First-principles data

r2SCAN, of the electrons alone, at long wavelengths predicts that tetragonal LiAuF4 (lithium tetrafluoroaurate) (space group I4/mcm) has a refractive index anisotropy (Δn) of 0.083 and an optical index n of 1.665.
r2SCAN, of the electrons alone, at long wavelengths gives monoclinic BaGeP2S6 (space group Pc) a refractive index anisotropy (Δn) of 0.299 and an optical index n of 2.301.
HSE06, of the electrons alone, at long wavelengths predicts that hexagonal Na2O2 (sodium peroxide) (space group P-62m) has a refractive index anisotropy (Δn) of 0.153 and an optical index n of 1.505.
r2SCAN, of the electrons alone, at long wavelengths gives tetragonal ThNCl (thorium nitride chloride) (space group P4/nmm) a refractive index anisotropy (Δn) of 0.179 and an optical index n of 2.346.
r2SCAN, of the electrons alone predicts that orthorhombic Ta2O4IBr (space group Amm2) has a refractive index anisotropy (Δn) of 0.263 and an optical index n of 2.384.
r2SCAN, of the electrons alone, at long wavelengths gives Sr3GeO (space group Pnma) a refractive index anisotropy (Δn) of 0.027 and an optical index n of 3.381.
r2SCAN, of the electrons alone, at long wavelengths predicts that ThSe3 (space group P21/m) has a refractive index anisotropy (Δn) of 0.424 and an optical index n of 2.537.
HSE06, of the electrons alone, at long wavelengths predicts that cubic Ba2ZnWO6 (barium zinc tungstate) (space group Fm-3m) has a refractive index anisotropy (Δn) of 0.000 and an optical index n of 2.080.
r2SCAN, of the electrons alone, at long wavelengths gives tetragonal Na6CdTe4 (space group P-42m) a refractive index anisotropy (Δn) of 0.035 and an optical index n of 2.148.
r2SCAN, of the electrons alone, at long wavelengths gives orthorhombic TlCuThTe3 (space group Cmcm) a refractive index anisotropy (Δn) of 0.299 and an optical index n of 3.105.
r2SCAN, of the electrons alone, at long wavelengths predicts that NaRaF3 (space group P4/mbm) has a refractive index anisotropy (Δn) of 0.016 and an optical index n of 1.544.
r2SCAN, of the electrons alone gives LiClO2 (space group P42/ncm) a refractive index anisotropy (Δn) of 0.049 and an optical index n of 1.606.
r2SCAN, of the electrons alone, at long wavelengths predicts that TaWO5(ClO2) (space group P-1) has a refractive index anisotropy (Δn) of 0.168 and an optical index n of 2.169.
r2SCAN, of the electrons alone, at long wavelengths gives Na2AuAs (space group Cmcm) a refractive index anisotropy (Δn) of 2.109 and an optical index n of 3.633.
r2SCAN, of the electrons alone, at long wavelengths predicts that hexagonal NaBaP (space group P-62m) has a refractive index anisotropy (Δn) of 0.022 and an optical index n of 2.700.
r2SCAN, of the electrons alone, at long wavelengths gives monoclinic Na2AlBS4 (space group P2/c) a refractive index anisotropy (Δn) of 0.083 and an optical index n of 2.036.
r2SCAN, of the electrons alone, at long wavelengths gives orthorhombic LiAu2I3 (space group Fmmm) a refractive index anisotropy (Δn) of 0.289 and an optical index n of 2.355.
r2SCAN, of the electrons alone, at long wavelengths predicts that orthorhombic K2O2 (potassium peroxide) (space group Cmce) has a refractive index anisotropy (Δn) of 0.087 and an optical index n of 1.569.
r2SCAN, of the electrons alone, at long wavelengths predicts that cubic CaPdTe (space group F-43m) has a refractive index anisotropy (Δn) of 0.000 and an optical index n of 3.316.
r2SCAN, of the electrons alone, at long wavelengths predicts that YAgS2 (space group R-3m) has a refractive index anisotropy (Δn) of 0.122 and an optical index n of 2.624.
r2SCAN, of the electrons alone, at long wavelengths gives rhombohedral ZnBeSi2O6 (space group R-3) a refractive index anisotropy (Δn) of 0.012 and an optical index n of 1.583.
r2SCAN, of the electrons alone, at long wavelengths gives tetragonal YBiO2Cl2 (space group P4/nmm) a refractive index anisotropy (Δn) of 0.197 and an optical index n of 2.207.
r2SCAN, of the electrons alone, at long wavelengths predicts that orthorhombic GeI2 (germanium diiodide) (space group Pnma) has a refractive index anisotropy (Δn) of 0.362 and an optical index n of 2.741.
r2SCAN, of the electrons alone predicts that monoclinic Hg3(SCN)2 (space group C2/m) has a refractive index anisotropy (Δn) of 1.235 and an optical index n of 2.494.
r2SCAN, of the electrons alone, at long wavelengths predicts that monoclinic GaMoO4 (space group C2/m) has a refractive index anisotropy (Δn) of 0.673 and an optical index n of 2.586.
r2SCAN, of the electrons alone, at long wavelengths gives monoclinic Rb2BiSbTe4 (space group P2/m) a refractive index anisotropy (Δn) of 1.238 and an optical index n of 3.270.
r2SCAN, of the electrons alone, at long wavelengths gives monoclinic NbO2(ClO2) (space group Cc) a refractive index anisotropy (Δn) of 0.561 and an optical index n of 2.025.
HSE06, of the electrons alone, at long wavelengths gives trigonal Cs2PbF6 (space group P-3m1) a refractive index anisotropy (Δn) of 0.024 and an optical index n of 1.480.
Experiment gives SnO2 (cassiterite, P42/mnm) a size of the birefringence of 0.1 (single crystal, at 589 nm, natural mineral). Experiment gives SnO2 (rutile, P42/mnm) a refractive index of 2 (approximate). r2SCAN, of the electrons alone gives anatase-type SnO2 (space group I41/amd) a refractive index anisotropy (Δn) of 0.031 and an optical index n of 1.937.
r2SCAN, of the electrons alone, at long wavelengths predicts that triclinic KNaBe2F6 (space group P1) has a refractive index anisotropy (Δn) of 0.006 and an optical index n of 1.319.
In experiments on TiO2 (P42/mnm), the size of the birefringence is 0.287 (rutile, mean value) and the refractive index is 2.9 (rutile, larger of the two principal indices). r2SCAN, of the electrons alone, at long wavelengths gives rutile titania (space group P42/mnm) a refractive index anisotropy (Δn) of 0.220 and an optical index n of 2.650.
HSE06, of the electrons alone, at long wavelengths predicts that orthorhombic ZnSeO3 (zinc selenite) (space group Pnma) has a refractive index anisotropy (Δn) of 0.132 and an optical index n of 1.965.